## Si_C defect near the polar-face SiO2/4H-SiC interface, 3.0 Å into 4H-SiC from interface 2 (C face, (000-1), 4H-SiC/SiO2), site bonded to 4 Si
HSE results
remark: one site in one model; one charge is only metastable; includes a wider rearrangement of the stack; this method missed its lab check
+2/+1 trap level above the valence band edge of 4H-SiC: -0.11 eV
+2/+1 transition level below the CBM of 4H-SiC: 3.24 eV
(+2/+1) charge transition level above the VBM of amorphous SiO2: 2.29 eV
trap depth below the conduction band of amorphous SiO2, +2/+1 transition: 5.18 eV